DFT results

The reaction O-H* + SiF4 → O-SiF3* + HF (first ligand exchange) on α-cristobalite SiO<sub>2</sub>(101) with a single-silanol surface concentration of 4.9 × 10¹⁴ cm⁻² (1.63 nm² supercell) was studied in transition-state theory on HSE06-D3(BJ)//r2SCAN+rVV10 with a ωB97M-V cluster correction (remark: r2SCAN+rVV10 missed its lab check on barriers), where its log10 of the rate of crossing the barrier in s⁻¹ (from the gas at 1 Torr, per free site, 100 °C) equals -6.7, its log10 of the rate of crossing the barrier in s⁻¹ (from the gas at 1 Torr, per free site, 200 °C) equals -5.2, its log10 of the rate of crossing the barrier in s⁻¹ (from the gas at 1 Torr, per free site, 300 °C) equals -4.2, its log10 of the rate of crossing the barrier in s⁻¹ (from the gas at 1 Torr, per free site, 400 °C) equals -3.5, its log10 of the rate constant of crossing the barrier in s⁻¹ (from the adsorbed state, 100 °C) equals 0.0 and its log10 of the rate constant of crossing the barrier in s⁻¹ (from the adsorbed state, 200 °C) equals 2.3.